Within PBEsol on HSE06 geometries, a pair made of a vacancy on the gallium sublattice and the hydrogen interstitial in hexagonal GaN (charge +1, spin 3/2, about Cs symmetry, nucleus: Ga with 4 N at 1.93 to 1.95 Å, 1.94 Å from the atom with the most spin, mean of 2 alike) (remark: a state with opposed spins is lower; the ground state is unsure; the isotropic part lacks core polarization) is found to have a ⁶⁹Ga isotropic hyperfine coupling of -28.0 MHz and an anisotropic part (A∥ − a_iso)/2 of the ⁶⁹Ga hyperfine interaction of -0.55 MHz.
Within r2SCAN + a Boltzmann size-effect model, Al1 Zr2 (space group I4/mcm) ((110)-oriented single crystal, current in the (110) plane at 90° to [001], completely diffuse boundary scattering at the surfaces) (remark: not checked against measurements; its bulk resistivity comes from a calculation that missed its lab check) is found to have a film resistivity ρ at t = 5 nm, T = 295 K of 66.3 μΩ-cm, a film resistivity ρ at t = 10 nm, T = 295 K of 59.0 μΩ-cm and a film resistivity ρ at t = 20 nm, T = 295 K of 55.5 μΩ-cm.
Within r2SCAN+rVV10, the etch step (*O)2Si(OH)2 + HCOOH(g) → (*O)Si(OCHO)(OH)2 + *OH (HCOOH breaking the Si-O back bond) on α-quartz SiO2(0001) with 9.7 geminal silanols per nm² (1.44 nm² cell) is found to have a vibrational zero-point correction to ΔE‡ with respect to the pre-reaction adsorption complex of 0.00 eV, a change in zero-point energy from the separated reactants to the transition state of 0.05 eV, a zero-point contribution to the adsorption energy of the reactant of 0.05 eV and a ΔE_ZPE for forming the product from the separated reactants of 0.04 eV.
Within r2SCAN+rVV10, wurtzite-type AlN with zinc substituted on 16.7% and hafnium on 16.7% of the cation sites (film orientation (0001), -3% biaxial strain, Al₃₂Zn₈Hf₈N₄₈ simulation cell, one quasi-random structure) is found to have a (Z*_11 + Z*_22)/2 of N, mean, with axis 3 along c of -2.66 e and an average cc component of the Born effective charge tensor of N of -2.80 e.
An O atom (of a hydroxyl; neighbours Zn at 2.20 Å (which has 4 O), In at 2.21 Å (5 O), In at 2.26 Å (5 O); H at 0.975 Å; 0.97 Å from the defect) at interstitial H (charge +1; as a hydroxyl; nearest metals Zn at 2.6 Å, In at 2.6 Å, In at 2.7 Å, Zn at 2.9 Å and Zn at 3.1 Å) in amorphous InGaZnO4 of low density (5.24 g/cm³) was studied in r²SCAN (remark: such values missed their lab check; a learned potential made the glass), where its nuclear quadrupole coupling constant C_Q of ¹⁷O equals -5.87 MHz and its EFG asymmetry parameter η equals 0.50.
Within r²SCAN, an iridium substitutional on aluminum in zinc-blende AlAs (remark: the spin is unsure) is found to have a N_unpaired (q = +2) of 0.0 and a N_unpaired (q = +1) of 1.
the gas-phase dissociation TaH⁺ → Ta⁺ + H was studied in ωB97M-V//ωB97X-D3(BJ) (remark: not checked against measurements; includes a large, rough spin-orbit shift; an atom's spin-orbit lowering may be too small), where its dissociation energy D_0 equals 2.71 eV.
Within HSE06 ΔSCF on r2SCAN+rVV10 geometries, a Cl atom (bonded to Zr; accepting an H bond from O; one of 4 alike) of intact adsorbed ZrCl4 on hydroxylated α-Al2O3(0001), with 15.3 bridging OH per nm² (coverage 0.73 per nm²) (remark: its lab check passed, but had no case like this) is found to have a Cl 2p3/2 binding energy (referenced to the vacuum level of the adsorbate-free surface, calibrated to one measured line) of 202.07 eV.
The reaction Ti* + 2 AlCl3(g) → [2 Al in Ti's place, with 2 Cl adsorbed]* + TiCl4(g) at a top Ti atom (originally bonded to 5 O) on bare anatase TiO₂(101) (1.55 nm² surface cell) was studied in rev-vdW-DF2//r2SCAN+rVV10 (remark: not checked against measurements), where its conversion-step reaction energy (negative = exothermic) equals -3.18 eV.
Ge DB with Ge_2O backbonding near the Al₂O₃/Ge(001) interface (d = 0.2 Å into Ge, interface 2: lower Ge(001)/Al₂O₃) was studied in HSE06 (remark: one site in one model; a metastable level; this method failed its lab check on Si and SiC), where its 0/-1 trap level above the valence band edge of amorphous Al₂O₃ equals 2.41 eV and its E_CBM(a-Al₂O₃) − ε(0/-1) equals 3.03 eV.
a single Cu adatom at a close-packed step of Al(100) was studied in r2SCAN+rVV10 (remark: this method missed its lab check on metal adatoms), where its ΔE_ads at the bottom of the step, from the free atom (negative for exothermic adsorption) equals -4.056 eV.
Within r2SCAN with spin–orbit coupling, In4 Lu5 Ni2 (space group Pbam) (at the r2SCAN equilibrium geometry, lattice constants ordered c < a < b) is found to have a product of bulk resistivity and electron mean free path for current along a, with constant mean free path of 26.2 ×10⁻¹⁶ Ω m², a resistivity–mean free path product for transport along b, constant-λ approximation of 49.4 ×10⁻¹⁶ Ω m², a c-axis ρ₀λ figure of merit in the constant-mean-free-path approximation of 12.4 ×10⁻¹⁶ Ω m² and a product of bulk resistivity and electron mean free path ρ_0λ (constant λ, conductivity averaged over directions) of 21.6 ×10⁻¹⁶ Ω m².
EtOH adsorbed on a free sheet of graphene (adsorbed without dissociation, 0.77/nm²) was studied in r2SCAN+rVV10, where its surface distortion energy equals 0.00 eV, its adsorbate deformation energy equals 0.00 eV, its interaction energy between the distorted adsorbate and distorted surface equals -0.29 eV and its non-local dispersion part of the adsorption energy equals -0.17 eV.
Within RPBE on r2SCAN+rVV10 geometries, isolated Ir atom on a suspended pristine 1H-MoS₂ monolayer (remark: the same calculation in r2SCAN+rVV10 missed its lab check) is found to have an adsorption energy at the most stable site, relative to the isolated atom (positive = bound) of 2.45 eV and a relative energy of the permeation transition state (reference: isolated atom) of 1.13 eV.
H trapped at a vacancy of Ir in IrAl (space group Pm-3m) was studied in RPBE on rescaled r2SCAN geometries (remark: not checked against measurements; the real crystal is probably full of vacancies, unlike this ideal one), where its log10 of the vacancy concentration per host atom required to trap 50% of the H at 100 °C equals -11.4, its log10 of the vacancy concentration per host atom required to trap 50% of the H at 400 °C equals -6.5 and its log10 of the vacancy concentration per host atom required to trap 50% of the H at 800 °C equals -4.3.
An O atom (bonded to 1 In, 1 Ga and 1 Zn; 2.55 Å from the defect) at an O vacancy holding two H (charge +2; as one H on metal and a hydroxyl; the missing O was bonded to 2 Ga and 1 Zn; nearest metals Ga at 1.8 Å, Zn at 1.9 Å, Ga at 2.0 Å, Ga at 3.2 Å and Ga at 3.4 Å) in amorphous In-Ga-Zn oxide (In:Ga:Zn = 1:1:4) was studied in LAK on r2SCAN geometries (remark: such values missed their lab check; a learned potential made the glass), where its nuclear quadrupole coupling constant C_Q of ¹⁷O equals -4.18 MHz.
Within transition-state theory on RPBE//r2SCAN+rVV10, the reaction Te (adatom) + As (top layer) → Te (top layer) + As (adatom) (an adatom's exchange into the top layer) on bare GaAs(110) (1.35 nm² surface cell) (remark: not checked against measurements; a spin crossing wasn't calculated; its electronic state is in doubt) is found to have a log10 k (k in s⁻¹) at 400 °C of 5.5, a log10 k (k in s⁻¹) at 550 °C of 6.8 and a log10 k (k in s⁻¹) at 700 °C of 7.7.
Within scalar-relativistic LDA, a free pair of neutral helium and palladium atoms (head-on impact, CM-frame energies, lowest electronic state obtained) (remark: not checked against measurements) is found to have a minimum approach distance at an energy of 1 eV of 1.379 angstrom, a minimum approach distance at an energy of 3 eV of 1.240 angstrom, a minimum approach distance at an energy of 10 eV of 1.046 angstrom, a minimum approach distance at an energy of 30 eV of 0.844 angstrom, a minimum approach distance at an energy of 100 eV of 0.619 angstrom and a minimum approach distance at an energy of 300 eV of 0.440 angstrom.
the gas-phase dissociation AlH(iPr) → AlH + iPr was studied in B2GP-PLYP-D3(BJ)//ωB97X-D3(BJ) (remark: not checked against measurements), where its bond dissociation energy D_0 equals 1.53 eV.
Within r²SCAN, Te migration by the vacancy mechanism in diamond cubic Si (space group Fd-3m) (path: the lowest for long-range travel, on Si's site, paired with a vacancy of Si, charge 0) (remark: a change of spin could lower the barrier) is found to have a migration energy of 2.10 eV.
Al₀.₇₅Sc₀.₂₅N (wurtzite, compensated vacancies, cation sites 2.08% vacant, N sites 2.08% vacant) (zero stress, one Al₃₅Sc₁₂N₄₇ special quasirandom structure (SQS)) was studied in r²SCAN (remark: the same calculation in HSE06 missed its lab check), where its calculated band gap E_g (counting any defect levels) equals 1.63 eV.
A pair made of an aluminum substitutional on silicon and a vacancy on the oxygen sublattice in sinoite (Si₂N₂O) (charge 0, spin 1/2, about C1 symmetry, nucleus: Si with 3 N at 1.71 Å, with the most spin) was studied in HSE06 (remark: this charge is never the stable one), where its atomic spin population (Voronoi partitioning) equals 0.445 electrons, its l = 0 projected spin population in the atom's PAW sphere equals 0.040 electrons, its p-orbital spin population in the atom's PAW sphere equals 0.100 electrons and its d-orbital spin population in the atom's PAW sphere equals 0.021 electrons.
Within r²SCAN, a freestanding 0.64-nm-thick (100)-oriented thin film of N1 Ti1 (space group Fm3̄m) (3 atomic planes, ordered array of 5.6 H adatoms per nm² on the upper surface, at 300 K, current flow in the [001] direction) (remark: not checked against measurements; the adsorbed layer is unstable against desorbing as molecules) is found to have a ballistic conductance per width G/W at -0.2 eV relative to the Fermi level of 7.25 G₀/nm, a ballistic conductance per width G/W at -0.1 eV relative to the Fermi level of 7.07 G₀/nm, a ballistic conductance per width G/W at +0.1 eV relative to the Fermi level of 7.17 G₀/nm and a ballistic conductance per width G/W at +0.2 eV relative to the Fermi level of 8.18 G₀/nm.
the reaction IrFCl₃(g) + e⁻ → IrFCl₂⁺(g) + Cl⁻(g) + e⁻ was studied in B2GP-PLYP-D3(BJ)//ωB97X-D3(BJ) (remark: not checked against measurements; a ground state's spin is unsure), where its E_th (thermochemical, 0 K) equals 8.58 eV.
Within r2SCAN + Boltzmann transport with a constant mean free path, Au1 Li2 Sn1 (space group F4̄3m) (r2SCAN-optimized geometry) (remark: this method missed its lab check) is found to have an ordinary Hall coefficient for ω_cτ ≪ 1 at 295 K (R_H < 0 for electrons) of 2.29 ×10⁻¹⁰ m³/C.
the reaction Ta((CH3)3CN)* → Ta* + (CH3)3CN* on N-terminated ε-TaN(10-11) was studied in RPBE//rev-vdW-DF2 (remark: this method puts whole depositions too far uphill), where its reaction energy with each species adsorbed separately equals 0.34 eV.
Within r2SCAN+rVV10, an isolated slab with 6 metal-atom layers built from bulk P21/c HfO₂ in the (100) orientation (surface peroxide formed by adding 2 O to each face of the 27 Å² cell) (remark: not checked against measurements; the k-mesh can miss a band edge) is found to have a two-surface average ionization energy (IE) of 7.99 eV, an EA (average of both surfaces) of 4.66 eV and a calculated band gap E_g (counting any surface states) of 3.33 eV.
Within HSE06 on r2SCAN geometries, an O atom (bonded to 3 Ga; 3.08 Å from the defect) at an O vacancy (charge +2; the missing O was bonded to 3 Ga; nearest metals Ga at 2.1 Å, Ga at 2.6 Å, Ga at 2.7 Å, Ga at 3.1 Å and Ga at 3.4 Å) in amorphous In-Ga oxide (In:Ga = 1:5) (remark: such values missed their lab check; a learned potential made the glass; includes a lasting rearrangement of the glass) is found to have a nuclear quadrupole coupling constant C_Q of ¹⁷O of 3.64 MHz.
A cadmium substitutional on zirconium in polar orthorhombic ZrO₂ was studied in HSE06 (remark: this charge state isn't settled), where its r_min(Cd–O), charge state q = +2 equals 2.16 angstrom and its distance of the Cd atom from the lattice site, charge +2 equals 0.12 angstrom.
Within r²SCAN, Si-doped t-HfO₂ (P42/nmc, 6.25% Si on cation sites) (coherent with the (111) plane of the polar phase at +2% biaxial strain, in its own most stable orientation, one SQS supercell (Hf₃₀Si₂O₆₄)) (remark: not checked against measurements; the tetragonal cell is distorted, and is tetragonal only on average) is found to have a shortest pseudocubic lattice parameter of 5.034 angstrom, a middle pseudocubic lattice parameter of 5.128 angstrom and a longest pseudocubic axis of 5.217 angstrom.
Ti solute at the Ru(0001)∥bcc-Ta(110) CSL interface (A = 0.76 nm² per solute, coincidence lattice of 6:5 surface meshes, azimuthal rotation 19.5°, Ta strained by 0.2% and -1.8%) was studied in RPBE (remark: the same calculation in r2SCAN missed its lab check; an idealized interface, with no sites tried inside the Ta; the conductor would break within itself first), where its Rice-Wang strengthening energy per solute atom (positive = strengthening, negative = embrittling), solute remaining on the Ru surface equals -0.21 eV.
The reaction C6H6N* + H* → aniline at a full inhibitor layer of aniline (bound by aniline + OH* → C6H6N* + H2O; 4.2 per nm²) on Cu₂O(100) with 5.6 bridging OH per 100 Å² (model for the native oxide on copper) (1.43 nm² supercell) was studied in transition-state theory on HSE06-D3(BJ)//r2SCAN+rVV10 (remark: r2SCAN+rVV10 missed its lab check on layers' densities and losses; a higher saddle may lie on the way; the loss may only thin the layer), where its log10 of the net turnover frequency in s⁻¹ at 150 °C, neglecting competing reactions equals -29.0, its log10 of the net turnover frequency in s⁻¹ at 250 °C, neglecting competing reactions equals -19.9, its log10 of the net turnover frequency in s⁻¹ at 350 °C, neglecting competing reactions equals -13.8 and its log10 of the net turnover frequency in s⁻¹ at 450 °C, neglecting competing reactions equals -9.3.